3C-SiC (space group F-43m) doped with 3.0×10²¹ cm⁻³ Al occupying 6.25% of the Si sites, periodic array of neutral dopants, at the undoped r2SCAN lattice, no spin-orbit coupling / LAK on r2SCAN geometries (remark: not checked against measurements) / Fermi level below the valence band edge 0.216 eV / Fermi level below the conduction band edge 2.336 eV
CuCl2(001), ligand transfer Cl* + H(Me2amd) → Me2amd* + HCl (Me2amd = N,N'-dimethylacetamidinate), which hands Me2amd to a top Cu atom (originally bonded to 4 Cl), 1.67 nm² cell / r2SCAN+rVV10 (remark: a lower magnetic state may exist; its electronic state is in doubt) / zero-point correction to the adsorption energy before reaction -0.02 eV